First-principles data

Compound, Symmetry, System, Functional, Result
CdSiAsP, Cc, "Tb substitutional on Cd (TbCd), defect formation energy minimized over growth conditions", r2SCAN with HSE06 band edges, "formation energy (charge +1, Fermi level at VBM) 0.96 eV; formation energy (charge 0, Fermi level at VBM) 2.66 eV; formation energy (charge -1, Fermi level at VBM) 4.54 eV; formation energy (charge -2, Fermi level at VBM) 6.81 eV"
InBr3, R-3, S on Br's site, DFT-HSE06, (3+/1+) level relative to the valence band maximum 0.63 eV; (3+/1+) level's depth below the conduction band minimum 3.17 eV; (1+/0) level relative to the valence band maximum 1.52 eV; (1+/0) level's depth below the conduction band minimum 2.28 eV; (0/1−) level relative to the valence band maximum 1.84 eV; (0/1−) level's depth below the conduction band minimum 1.96 eV